crystal	space group	theory	remark	result
Bi4V2O11	Cm	GW (G0W0 from r2SCAN)	-	computed least direct gap 4.23 eV; quasiparticle weight at valence top 0.76; quasiparticle weight at conduction bottom 0.74; computed band gap with spin-orbit coupling 3.97 eV; computed least direct gap with spin-orbit coupling 4.04 eV
PaON	F-43m	DFT-r2SCAN	-	computed least direct gap 2.60 eV; computed band gap with spin-orbit coupling 2.21 eV
Cs4Pr6C2I13	I41/amd	DFT-HSE06	4f levels left out	computed least direct gap 0.71 eV
Al4InS7	Pmn21, no. 31	DFT-HSE06	-	computed least direct gap 1.44 eV
F6FeTc	P-1, no. 2	DFT-HSE06	-	computed least direct gap 3.13 eV
AcHO2	P21, no. 4	DFT-HSE06	-	computed least direct gap 5.23 eV; computed band gap with spin-orbit coupling 4.93 eV; computed least direct gap with spin-orbit coupling 5.19 eV
O7Pr2Zr2 pyrochlore	-	DFT-HSE06	4f levels left out	computed least direct gap 5.33 eV
As4Ba4Si	P42/nmc, no. 137	DFT-HSE06	-	computed least direct gap 0.95 eV; computed band gap with spin-orbit coupling 0.82 eV
Tl2PaTaO8	Cmmm	DFT-HSE06	-	computed least direct gap 3.05 eV; computed band gap with spin-orbit coupling 2.92 eV; computed least direct gap with spin-orbit coupling 2.92 eV
CdCsSmTe3	Cmcm, no. 63	DFT-HSE06	4f levels left out	computed least direct gap 2.23 eV; computed band gap with spin-orbit coupling 1.91 eV; computed least direct gap with spin-orbit coupling 1.99 eV
F30SeSr7Y6	R-3, no. 148	DFT-HSE06	-	computed least direct gap 6.44 eV; computed band gap with spin-orbit coupling 6.35 eV
F7NbPb	P21/m, no. 11	DFT-HSE06	-	computed least direct gap 5.99 eV; computed band gap with spin-orbit coupling 5.73 eV; computed least direct gap with spin-orbit coupling 5.93 eV
CaO6Os2	P-31m, no. 162	DFT-HSE06	-	computed least direct gap 2.57 eV
Pd3Rb2Se4	Fmmm, no. 69	DFT-HSE06	-	computed least direct gap 1.82 eV; computed band gap with spin-orbit coupling 1.55 eV
CaU(PO4)2	Pnma	DFT-HSE06	-	computed least direct gap 3.27 eV
C4H12O3Si	P21/c, no. 14	DFT-HSE06	-	computed least direct gap 6.69 eV; computed band gap with spin-orbit coupling 6.66 eV